an isolated pair of neutral Cd and Ta atoms, lowest electronic state found by scalar-relativistic r2SCAN -> highest occupied orbital energy (0.9 Å apart) -4.61 eV, highest occupied orbital energy (1 Å apart) -4.75 eV, highest occupied orbital energy (1.1 Å apart) -4.91 eV, highest occupied orbital energy (1.2 Å apart) -4.99 eV, highest occupied orbital energy (1.3 Å apart) -4.96 eV, highest occupied orbital energy (1.4 Å apart) -4.76 eV
the reaction 3 Al(CH3CH(CH2)CH3)3(g) + 1/3 [CuCl]3(g) → CuAl2(s) + Al(CH3CH(CH2)CH3)2Cl(g) + 7 CH3C(CH2)CH3(g) + 7/2 H2(g) by r2SCAN+rVV10//rev-vdW-DF2 (remark: this method missed its lab check, putting depositions too far uphill) -> electronic reaction energy 3.41 eV, reaction free energy with each gas at 1 bar (200 °C) -3.32 eV, reaction free energy with each gas at 1 bar (300 °C) -4.52 eV, reaction free energy with each gas at 1 bar (400 °C) -5.72 eV
a-InGaZnO<sub>4</sub> model prepared by cooling at 3 K/ps, O atom (neighbours Zn at 1.92 Å (which has 4 O), Zn at 1.96 Å (4 O), In at 2.27 Å (5 O), In at 2.27 Å (6 O); 2.49 Å from the defect) at an O vacancy (charge +2; the missing O was bonded to 2 In and 1 Zn; nearest metals In at 2.2 Å, Zn at 2.5 Å, Ga at 2.9 Å, In at 3.4 Å and Zn at 3.5 Å), broadened by 1 eV, energy scale aligned to the experimental peak of ZnO by r2SCAN with half a core hole (remark: such values missed their lab check; a learned potential made the glass) -> onset of the O K-edge absorption (where the cross-section reaches 0.25 Mb) 531.35 eV, centroid of the O K-edge absorption (over 528 to 548 eV) 538.70 eV, peak energy of the O K-edge absorption (1st of 4 peaks) 532.7 eV, peak energy of the O K-edge absorption (2nd of 4 peaks) 535.0 eV, peak energy of the O K-edge absorption (3rd of 4 peaks) 538.8 eV, peak energy of the O K-edge absorption (4th of 4 peaks) 542.3 eV
first intermediate in the aqueous cleavage of the Si-Si bond of Si(SiH3)(OH)2-SiH3 (a cluster model of silicon) by water (helped by ethylenediamine), 3 further explicit waters, etchant at 1 mol/L, associative path; at this point: adduct by B3LYP-D4/C-PCM -> Si-Si distance (bond to the leaving group) 2.514 Å
CH2C(C)NH2 adsorbed on Mo/N-terminated β-Mo2N(001) by optB88-vdW//rev-vdW-DF2 (remark: the same calculation in rev-vdW-DF2 missed its lab check; the program warned about an electronic state) -> formation energy (against CH4(g), NH3(g) and H2(g)) 1.81 eV
Mn adatom on a free-standing 1T-PtSe<sub>2</sub> monolayer with a nearest-neighbour Se divacancy across the layer, one vacancy in the top and one in the bottom face by r2SCAN+rVV10 (remark: not checked against measurements; leaving the opening costs more) -> barrier to pass through the sheet from where it lands 0.78 eV
NBN(ads) → BN(ads) + N(ads) on the Rh(111) surface by r2SCAN+rVV10//rev-vdW-DF2 (remark: the same calculation in rev-vdW-DF2 missed its lab check; the slab's lower magnetic state isn't used) -> activation barrier from the adsorbed reactant 1.11 eV
one Mo atom on free-standing monolayer 1T-PtSe2 with two Se vacancies, one in each face and as close as they can be by r2SCAN+rVV10 (remark: this method missed its lab check; may not be converged) -> energy relative to the free atom (at the transition state for passing through) -3.79 eV, energy relative to bulk Mo (at the transition state for passing through) 2.20 eV, energy relative to an adatom on the pristine sheet (at the transition state for passing through) -2.18 eV